Calculated properties

According to HSE06 hybrid DFT, Zr7O8N4 (space group P1) has a calculated least direct gap of 4.24 eV, a density of 5.93 g/cm³ and an energy above competing phases of 31 meV/atom. At the r2SCAN meta-GGA level, MgB2O4 (space group I-4) shows a bulk modulus of 179 GPa. At the r2SCAN meta-GGA level, Ba2Sr3B3O9Cl (space group Pnma) shows a formation energy of -3.02 eV per atom. According to the RPA on a reaction (on r2SCAN's orbitals, with some energies from r2SCAN+rVV10), Mo2Ta2O11 (space group R-3m) (remark: from its rivals) has a mean voltage with Li down to 0.05 V by the RPA of 1.47 V. At the r2SCAN meta-GGA level, NbBaRbO4 (space group P2_1/c) shows a density of 4.69 g/cm³, an energy above competing phases of -6 meV/atom and a cohesive energy of 5.80 eV/atom. According to mBJ, SmRb3Sb2 (space group Ibam) (remark: 4f levels left out) has a calculated excess of the least direct gap over the band gap in mBJ of 0.06 eV. At the HSE06 with spin-orbit coupling level, BiAuKRb (space group Ama2) shows a band gap with spin-orbit coupling in HSE06 of 1.34 eV, a spin splitting at the valence edge in HSE06 of 77 meV, a linear coefficient of the valence edge's spin splitting in HSE06 of 0.96 eV Å, a share of Rashba's pattern in the valence edge's spins in HSE06 of 70 %, a share of the valence edge's spins on one axis in HSE06 of 96 % and an overall share of the valence edge's spins on one axis in HSE06 of 58 %. At the r2SCAN meta-GGA level, Sc4Si3 (space group Pnma) shows a net magnetic moment of 0.20 μB per atom.